Crystal, Symmetry, Method, Formation energy per atom [eV atom⁻¹]
Al4As4SeZn, No. 160, r2SCAN+rVV10, -0.65